Simulation summary

Task: estimate the LAK on r2SCAN geometries result for an O atom (bonded to 2 In and 1 Ga; 3.15 Å from the defect) at an O vacancy (charge 0; the missing O was bonded to 2 In and 2 Ga; nearest metals Ga at 1.5 Å, In at 1.9 Å, In at 2.3 Å, Ga at 2.5 Å and Ga at 3.4 Å) in indium gallium oxide (amorphous, 1 In per 2 Ga) (remark: such values missed their lab check; a learned potential made the glass).
Answer: ¹⁷O quadrupolar coupling constant C_Q 3.94 MHz

Q: What does HSE06 (partly with r2SCAN force constants) + T-matrix and Boltzmann transport give for F_{Si} in diamond cubic elemental silicon (space group Fd-3m) (charge state +1, off-center F, free-carrier scattering neglected, defect concentration 1×10²⁰ cm⁻³, 300 K, RTA) (remark: the same calculation in r2SCAN missed its lab check on dopants that give free carriers; from a small supercell, whose images affect the defect strongly; rough, as an atom is too loosely held to be harmonic; rough, as it relaxed to another structure than r2SCAN's; that move may be an artifact of one k-point; rough, as its distortion may be an artifact of one k-point)?
A: The ν at 50% cumulative κL is 4.5 THz and the phonon MFP at 50% thermal conductivity accumulation is 23 nm.

Task: estimate the LAK on r2SCAN geometries result for an O atom (bonded to 2 In and 2 Zn; 3.49 Å from the defect) at an O vacancy (charge +2; the missing O was bonded to 3 In; nearest metals In at 2.3 Å, In at 2.5 Å, In at 3.0 Å, In at 3.2 Å and In at 3.3 Å) in amorphous indium gallium zinc oxide with an atomic ratio of In:Ga:Zn = 5:1:6 (remark: such values missed their lab check; a learned potential made the glass; includes a lasting rearrangement of the glass).
Answer: ¹⁷O quadrupolar coupling constant C_Q -1.51 MHz

Task: estimate the r2SCAN+rVV10 result for polar orthorhombic (Pca21) Hf0.5Zr0.5O2 with Ca on 6.25% of the cation sites and W on 6.25% of the cation sites (zero stress, single Hf14Zr14Ca2W2O64 SQS, homogeneous polarization switching via Pbcm, O ions crossing the cation planes) (remark: not checked against measurements).
Answer: energy barrier to polarisation reversal, ΔEb 135.2 meV per formula unit, energy offset of the reversed-polarization state from the starting state, without dopant migration 1.3 meV per formula unit and switched charge density along c divided by two (Ps) 67.6 μC cm⁻²